{"formula": "Zr2IrPt", "sg": "Pmc21", "xc": "r²SCAN", "shortest Zr–Ir distance [Å]": 2.66, "shortest Zr–Pt distance [Å]": 2.76}